[DFT (PBEsol)] V in Pm-3n: DOS near E_F (about ±0.2 eV) = 1.370 states/eV per atom, Voigt–Reuss–Hill shear modulus = 34.61 GPa, isotropic Young's modulus in the Voigt–Reuss–Hill (VRH) scheme = 98.07 GPa, C11 = 240.7 GPa, C12 = 174.3 GPa, C44 = 35.59 GPa [measured: V (Im-3m): shear modulus = 46.9 GPa (293 K), Young's modulus = 125 GPa]
[HSE06 hybrid DFT] LaRhPdAu in Pmmm: DOS near E_F (about ±0.2 eV) = 0.247 states/eV per atom, Fermi-surface average of v_F = 7.473 10⁵ m/s
[optPBE-vdW] SrPt2ZnCd in No. 119, using the SrPt2ZnIn cell parameters: DOS near E_F (about ±0.2 eV) = 0.391 states/eV per atom
[r2SCAN meta-GGA] hafnium indium carbide MAX phase, 12 GPa: DOS near E_F (about ±0.2 eV) = 0.227 states/eV per atom
[BEEF-vdW] YRhZn in No. 63: DOS near E_F (about ±0.2 eV) = 0.535 states/eV per atom
[rVV10] GeSnS3Te in P3m1, -0.5% biaxial strain in the (0001) plane: DOS near E_F (about ±0.2 eV) = 0.498 states/eV per atom, strain-induced change in total energy = 0.323 meV atom⁻¹, mean in-plane stress (negative in compression) = -0.261 GPa
[DFT (PBEsol)] BaSc2Ag3 in No. 123, using the BaY2Ag3 cell parameters: DOS near E_F (about ±0.2 eV) = 0.867 states/eV per atom, unscreened plasma energy averaged over polarisation directions = 3.576 eV, unscreened plasma energy in the basal plane = 4.011 eV, ħω_p,c = 2.489 eV, direction-averaged ρλ = 15.54 10⁻¹⁶ Ω m², ρ_0λ within the basal plane = 12.82 10⁻¹⁶ Ω m²
[r2SCAN+SOC] CaCuIn2 in No. 63, 2 GPa: DOS near E_F (about ±0.2 eV) = 0.273 states/eV per atom